DFT results

transition state of the gas-phase ligand metathesis of VCl4 with Al(C2H5)3 yielding V(C2H5)Cl3 and Al(C2H5)2Cl, doublet path by ωB97X-D3(BJ) → magnitude of the imaginary frequency 53 cm-1, total Hirshfeld charge on the first reactant's atoms 0.21 e, net spin population on the first reactant's atoms 0.99
transition state of the gas-phase oxidative addition Rh(EtCp) + H2S → RhH(EtCp)(SH), triplet path, step 2 of 2 by ωB97X-D3(BJ) → magnitude of the imaginary frequency 515 cm-1, total Hirshfeld charge on the first reactant's atoms 0.09 e, net spin population on the first reactant's atoms 1.71
the transition state of the gas-phase silylation ScBr3 + Si2Cl6 → Sc(SiCl3)Br2 + SiBrCl3, singlet path by ωB97X-D3(BJ) → magnitude of the imaginary frequency 94 cm-1, Sc-Cl distance (shorter additional bond between the two reactants) 2.50 Å, Sc-Cl Mayer bond order (shorter additional bond between the two reactants) 0.54, Sc-Cl distance (longer additional bond between the two reactants) 2.59 Å, Sc-Cl Mayer bond order (longer additional bond between the two reactants) 0.41, Sc-Si distance (additional bond between the two reactants) 3.13 Å
gas-phase TS for protolytic formation of SiBrCl3 from SiCl4 and HBr with release of HCl, singlet path by ωB97X-D3(BJ) → magnitude of the imaginary frequency 423 cm-1, total Hirshfeld charge on the first reactant's atoms 0.03 e
the transition state of the gas-phase ligand exchange Ta(CH3)3Cl2 + SiH3N(CH3)2 → Ta(N(CH3)2)(CH3)3Cl + SiH3Cl, singlet path by ωB97X-D3(BJ) → magnitude of the imaginary frequency 117 cm-1, total Hirshfeld charge on the first reactant's atoms 0.00 e
saddle point of the gas-phase Ga(C2H5)3 + CH3C(O)OH → Ga(CH3C(O)O)(C2H5)2 + C2H6 protolysis step, singlet path by ωB97X-D3(BJ) → magnitude of the imaginary frequency 1188 cm-1, total Hirshfeld charge on the first reactant's atoms 0.01 e
the transition state of the gas-phase silylation SiH2I2 + SiHCl3 → SiH2ISiCl3 + HI, singlet path by ωB97X-D3(BJ) → magnitude of the imaginary frequency 786 cm-1, Si-H distance (additional bond between the two reactants) 1.66 Å, Si-H Mayer bond order (additional bond between the two reactants) 0.33, I-Si distance (additional bond between the two reactants) 3.77 Å, I-Si Mayer bond order (additional bond between the two reactants) 0.12, total Hirshfeld charge on the first reactant's atoms -0.16 e
transition state of the gas-phase ligand exchange Ru(acac)2(CO)2 + BH3 → RuH(acac)(CO)2 + BH2OC(CH3)(CHC(CH3)(O)), singlet path, step 2 of 2; acac: acetylacetonate by ωB97X-D3(BJ) → magnitude of the imaginary frequency 56 cm-1, total Hirshfeld charge on the first reactant's atoms 0.07 e
transition state of the gas-phase oxidative addition Mo(EtCp)2 + Si2H6 → Mo(EtCp)2(SiH3)2, triplet path by ωB97X-D3(BJ) → magnitude of the imaginary frequency 112 cm-1, total Hirshfeld charge on the first reactant's atoms 0.26 e, net spin population on the first reactant's atoms 1.65
transition state for the oxidative addition reaction IrCl3 + SiH2Cl2 → Ir(SiH2Cl)Cl4 in the gas phase, triplet path by ωB97X-D3(BJ) → magnitude of the imaginary frequency 119 cm-1, total Hirshfeld charge on the first reactant's atoms -0.11 e, net spin population on the first reactant's atoms 2.01
gas-phase TS for protolytic formation of W(CH3)4F2 from W(CH3)5F and HF with release of CH4, singlet path by ωB97X-D3(BJ) → magnitude of the imaginary frequency 794 cm-1, total Hirshfeld charge on the first reactant's atoms 0.04 e
transition state of the gas-phase oxidative addition Cu(hfac) + H2O → CuH(hfac)(OH), singlet path; hfac: hexafluoroacetylacetonate by ωB97X-D3(BJ) → magnitude of the imaginary frequency 348 cm-1, total Hirshfeld charge on the first reactant's atoms 0.19 e
the transition state of the gas-phase protolysis Ti(N(CH3)2)3Cp + N2H4 → Ti(N(CH3)2)3(NH2NH) + CpH, singlet path by ωB97X-D3(BJ) → magnitude of the imaginary frequency 1473 cm-1, total Hirshfeld charge on the first reactant's atoms -0.21 e
transition state in the aqueous cleavage of the Ti-N bond of Ti(OH)3-NHTi(OH)3 (a cluster model of the oxidised surface of a nitride of Ti) by water, 3 further explicit waters, in pure water, hydrolysis; at this point: Ti-N breaks by B3LYP-D4/C-PCM → magnitude of the imaginary frequency 76 cm-1
transition state of the gas-phase reaction CoCp(CO)2 + SiH(OSiH3)3 → CoH(CO)2 + Si(OSiH3)3(cyclo[CHCHCHCHCH]), triplet path; second reactant: a molecular model of a hydride; surface modeled: silica by ωB97X-D3(BJ) → magnitude of the imaginary frequency 77 cm-1, Co-Si distance (additional bond between the two reactants) 2.97 Å, Co-Si Mayer bond order (additional bond between the two reactants) 0.17, C-Si distance (additional bond between the two reactants) 2.65 Å, C-Si Mayer bond order (additional bond between the two reactants) 0.15, total Hirshfeld charge on the first reactant's atoms 0.26 e
the transition state of the gas-phase abstraction Ir(Me-amd)(CO)2 + Cl → Ir(CH3NC(CH3)NCH2)(CO)2 + HCl, doublet path; Me-amd: N,N'-dimethylacetamidinate by ωB97X-D3(BJ) → magnitude of the imaginary frequency 532 cm-1, Ir-Cl distance (additional bond between the two reactants) 3.25 Å, Ir-Cl Mayer bond order (additional bond between the two reactants) 0.21, N-Cl distance (additional bond between the two reactants) 3.06 Å, N-Cl Mayer bond order (additional bond between the two reactants) 0.13, total Hirshfeld charge on the first reactant's atoms 0.39 e
the transition state of the gas-phase protolysis RhF6 + CH3CH2OH → Rh(CH3CH2O)F5 + HF, doublet path, step 1 of 2 by ωB97X-D3(BJ) (remark: spin-contaminated) → magnitude of the imaginary frequency 166 cm-1, F-O distance (additional bond between the two reactants) 2.19 Å, F-O Mayer bond order (additional bond between the two reactants) 0.20, total Hirshfeld charge on the first reactant's atoms -0.58 e, net spin population on the first reactant's atoms 1.84
gas-phase TS for protolytic formation of AlClF2 from AlCl2F and HF with release of HCl, singlet path by ωB97X-D3(BJ) → magnitude of the imaginary frequency 655 cm-1, total Hirshfeld charge on the first reactant's atoms 0.02 e
the transition state of the gas-phase protolysis Cu(acac)2 + (CH3)2NNH2 → Cu(CH3N(CH3)NH)(acac) + Hacac, doublet path; Hacac: acetylacetone (enol), acac: acetylacetonate by ωB97X-D3(BJ) → magnitude of the imaginary frequency 489 cm-1, total Hirshfeld charge on the first reactant's atoms -0.14 e, net spin population on the first reactant's atoms 0.65
transition state of the gas-phase ligand metathesis of MoH3Cl2 with SiH4 yielding MoH4Cl and SiH3Cl, doublet path by ωB97X-D3(BJ) → magnitude of the imaginary frequency 130 cm-1, Mo-Si distance (additional bond between the two reactants) 3.10 Å, Mo-Si Mayer bond order (additional bond between the two reactants) 0.22, total Hirshfeld charge on the first reactant's atoms -0.01 e, net spin population on the first reactant's atoms 0.98
transition state of the gas-phase ligand metathesis of WO2Cl2 with Ga(CH3)3 yielding WO2(CH3)Cl and Ga(CH3)2Cl, singlet path by ωB97X-D3(BJ) → magnitude of the imaginary frequency 111 cm-1, O-Ga distance (additional bond between the two reactants) 2.00 Å, O-Ga Mayer bond order (additional bond between the two reactants) 0.52, total Hirshfeld charge on the first reactant's atoms -0.21 e
the transition state of the gas-phase oxygen transfer Ir(hfac)(CO) + N2O → IrO(hfac)(CO) + N2, triplet path; hfac: hexafluoroacetylacetonate by ωB97X-D3(BJ) → magnitude of the imaginary frequency 269 cm-1, Ir-N distance (additional bond between the two reactants) 2.37 Å, Ir-N Mayer bond order (additional bond between the two reactants) 0.36, total Hirshfeld charge on the first reactant's atoms 0.25 e, net spin population on the first reactant's atoms 0.99
gas-phase Sn(N(CH3)2)4/SiH4 silylation transition state leading to Sn(N(CH3)2)3(SiH3) + HN(CH3)2, singlet path by ωB97X-D3(BJ) → magnitude of the imaginary frequency 192 cm-1, total Hirshfeld charge on the first reactant's atoms 0.39 e
transition state of the gas-phase silylation Ni(CH2CHCH2)Cp + Si2Cl6 → Ni(SiCl3)Cp + SiCl3CH2CHCH2, singlet path, step 2 of 2 by ωB97X-D3(BJ) → magnitude of the imaginary frequency 114 cm-1, Ni-Si distance (additional bond between the two reactants) 2.43 Å, Ni-Si Mayer bond order (additional bond between the two reactants) 0.40, C-Si distance (additional bond between the two reactants) 2.90 Å, C-Si Mayer bond order (additional bond between the two reactants) 0.13, total Hirshfeld charge on the first reactant's atoms 0.13 e